First-principles data

crystal, case, functional, remark, "overall reaction energy, normalised to the number of atoms removed [eV]"
(101) ZnF2 surface, "reaction Zn* + 2 F* + HCl(g) → Zn vacancy + ZnFCl(g) + HF(g) at a top Zn atom (originally bonded to 5 F), simulation cell with a 1.32 nm² cross-section parallel to the surface", RPBE//r2SCAN+rVV10, r2SCAN+rVV10 missed its lab check on which materials etch, 1.43